Computed values

Formula & Symmetry & Case & experiment & Method & Result \\
\hline
Fe5Co2Pd2Ni & P4/mmm & Mn substituting for Fe (next to 4 Co, 4 Fe and 4 Pd), 20% Mn & - & r2SCAN meta-GGA & unit-cell edge length a 2.760 Å; c-axis lattice parameter 16.43 Å; average distance from the dopant site to its 12 nearest neighbors 2.657 Å; volumetric strain based on volume per atom 1.329 % \\
La$_{5}$Ru$_{2}$Ga & Fmmm & Lu on the La site (Lu$_{La}$) (site 1 of 3), 1/20 substitution & - & GGA-PBEsol & unit-cell edge length a 11.01 Å; b-axis lattice constant 11.02 Å; c-axis lattice parameter 13.74 Å; average distance from the dopant site to its 4 nearest neighbors 2.997 Å; volumetric strain based on volume per atom -0.422 % \\
Gd2Mo3O12 & P-421m & - & a = 7.393, c = 10.67 Å (HT-form, tetragonal) & GGA-PBEsol & unit-cell edge length a 7.411 Å; c-axis lattice parameter 10.64 Å \\
HfZrCTe & P-3m1 & W on the Hf site (W$_{Hf}$), 1/8 substitution & - & r2SCAN meta-GGA & unit-cell edge length a 3.536 Å; c-axis lattice parameter 13.12 Å; average distance from the dopant site to its 3 nearest neighbors 2.255 Å; volumetric strain based on volume per atom -0.739 % \\